Simulation summary

crystal	symmetry	theory	result
Pr1 Sn2	Cmmm	DFT-r2SCAN	elastic constant (C44) 33.4 GPa; elastic constant (C55) 49.9 GPa; elastic constant (C66) 32.7 GPa
Pd1 Sn1 Te3	C2/m	r2SCAN+rVV10	elastic constant (C11) 31.3 GPa; elastic constant (C12) 11.9 GPa; elastic constant (C13) 13.5 GPa; elastic constant (C22) 97.0 GPa; elastic constant (C23) 19.8 GPa; elastic constant (C33) 33.3 GPa
In1 La3 Mg2 Pd3	Amm2	DFT-r2SCAN	elastic constant (C44) 24.4 GPa; elastic constant (C55) 30.1 GPa; elastic constant (C66) 33.0 GPa
Ga1 Mg2 O6 Sb1	R3	DFT-r2SCAN	elastic constant (C15) 11.9 GPa
Al1 Ca2 La1 N1	P4/mmm	DFT-r2SCAN	elastic constant (C11) 95.0 GPa; elastic constant (C12) 32.2 GPa; elastic constant (C13) 39.2 GPa; elastic constant (C33) 125 GPa; elastic constant (C44) 42.5 GPa; elastic constant (C66) 37.7 GPa
As1 Fe1 Ni2 O6	R3	r2SCAN+U	elastic constant (C11) 360 GPa; elastic constant (C12) 154 GPa; elastic constant (C13) 129 GPa; elastic constant (C33) 321 GPa; elastic constant (C44) 91.9 GPa; elastic constant (C14) 9.3 GPa
Gd1 O4 V2	C2	r2SCAN+U	elastic constant (C46) -0.2 GPa
Ag2 Mg3 Pt1	P-3m1	DFT-r2SCAN	elastic constant (C11) 155 GPa; elastic constant (C12) 64.2 GPa; elastic constant (C13) 47.6 GPa; elastic constant (C33) 166 GPa; elastic constant (C44) 29.7 GPa; elastic constant (C14) -21.5 GPa
As1 Ca2 Ni1 O6	P21/m	r2SCAN+U	elastic constant (C11) 263 GPa; elastic constant (C12) 112 GPa; elastic constant (C13) 106 GPa; elastic constant (C22) 289 GPa; elastic constant (C23) 89.6 GPa; elastic constant (C33) 239 GPa
silver indium pyrophosphate (AgInP2O7)	P21/c	DFT-r2SCAN	elastic constant (C46) -6.0 GPa
Fe8 In1 Zr3	R3m	DFT-r2SCAN	elastic constant (C11) 246 GPa; elastic constant (C12) 82.1 GPa; elastic constant (C13) 71.0 GPa; elastic constant (C33) 248 GPa; elastic constant (C44) 68.2 GPa; elastic constant (C14) -13.6 GPa
Al7 Cr2 Zn2	C2/m	DFT-r2SCAN	elastic constant (C44) 61.6 GPa; elastic constant (C55) 52.3 GPa; elastic constant (C66) 85.5 GPa; elastic constant (C15) -5.5 GPa; elastic constant (C25) 1.6 GPa; elastic constant (C35) -1.5 GPa